Calculated properties

Task: estimate the RPBE//rev-vdW-DF2 result for the reaction Cu(hfac)2* → Cu(CF3C(O)CC(CF3)O)(hfac)* + H* on Al-terminated θ-CuAl2(001) precovered with 2.7 C2H5 per nm² (1.83 nm² cell, hfac: hexafluoroacetylacetonate) (remark: the surface itself rearranges; a lower path, on which other bonds change too, may exist; further bonds break past the saddle).
Answer: energy of the transition state relative to the gas-phase reactant 1.51 eV

Q: What does LAK on r2SCAN geometries give for InSb (F-43m) with Te replacing 3.12% of the Sb atoms (4.5×10²⁰ cm⁻³) (periodic doping, neutral charge state, lattice vectors held at pristine r2SCAN+rVV10 values, SOC off) (remark: the same calculation in HSE06 missed its lab check)?
A: The calculated change in the band gap on doping (between the host-like band edges) is -0.009 eV.